With PBEsol, we obtain for Ga5RuU in No. 123 a density of states N(E) averaged over approximately EF ± 0.4 eV of 0.837 states/eV per atom and a largest local magnetic moment (spin contribution) of 1.645 μB. Calculations on In5NAs3Sb in No. 8 with MGGAC yield a density of states N(E) averaged over approximately EF ± 0.4 eV of 0.071 states/eV per atom. Calculations on arsenic substituting for aluminum (AsAl) (site 3 of 3) in Al5W in No. 182 (dopant: As, 2.5%) with HSE06 yield a density of states N(E) averaged over approximately EF ± 0.4 eV of 0.176 states/eV per atom. With LDA, we obtain for Ni6MnTa in No. 123 a density of states N(E) averaged over approximately EF ± 0.4 eV of 0.577 states/eV per atom, a spin polarization P close to the Fermi level of 29.17 % and a largest local magnetic moment (spin contribution) of 3.330 μB. Calculations on silver substituting for silicon (AgSi) in Zr2Si in No. 140 (1 of 8 replaced) with r2SCAN yield a density of states N(E) averaged over approximately EF ± 0.4 eV of 0.652 states/eV per atom. With r2SCAN, we obtain for a neutral W-on-Ru antisite in WRuCo2 in P4/mmm (32-atom cell) a density of states N(E) averaged over approximately EF ± 0.4 eV of 0.752 states/eV per atom. With r2SCAN+SOC, we obtain for Pt3Hf2Mg2 in No. 160 a density of states N(E) averaged over approximately EF ± 0.4 eV of 0.295 states/eV per atom. With LDA, we obtain for Sn2YMg in No. 121 a density of states N(E) averaged over approximately EF ± 0.4 eV of 0.294 states/eV per atom. With AM05, we obtain for manganese substituting for titanium (MnTi) (site 1 of 2) in AlZn2PdPt2Ti3 in No. 38 (dopant: Mn, 16.7%) a density of states N(E) averaged over approximately EF ± 0.4 eV of 0.733 states/eV per atom, a spin polarization P close to the Fermi level of 3.59 %, a net spin magnetization integrated over the cell of 2.76 μB and a largest local magnetic moment (spin contribution) of 3.366 μB. Calculations on a neutral vacancy on the palladium sublattice (VPd) in AuPd2La5 in No. 140 (supercell of 32 atoms) with HSE06 yield a density of states N(E) averaged over approximately EF ± 0.4 eV of 0.909 states/eV per atom. Calculations on a neutral Au vacancy (site 3 of 6) in SrAu10Zn2 in P-1 (26-atom cell) with HISS yield a density of states N(E) averaged over approximately EF ± 0.4 eV of 0.247 states/eV per atom. Calculations on a neutral Ti vacancy (site 3 of 4) in Ti8Ru3Pd in P4/mmm (48-atom cell) with r2SCAN yield a density of states N(E) averaged over approximately EF ± 0.4 eV of 0.871 states/eV per atom. With r2SCAN+rVV10, we obtain for Ga3Lu5O in No. 69 a density of states N(E) averaged over approximately EF ± 0.4 eV of 0.371 states/eV per atom. Calculations on ordered Ta0.5Nb0.5C in No. 129 with GAM yield a density of states N(E) averaged over approximately EF ± 0.4 eV of 0.334 states/eV per atom. Calculations on Zr5Se5O3 in Cm with PBEsol yield a density of states N(E) averaged over approximately EF ± 0.4 eV of 0.305 states/eV per atom. Calculations on a neutral vacancy on the germanium sublattice (VGe) in ordered InSn0.5Ge0.5Te2 in No. 10 (supercell of 32 atoms) with r2SCAN yield a density of states N(E) averaged over approximately EF ± 0.4 eV of 0.371 states/eV per atom.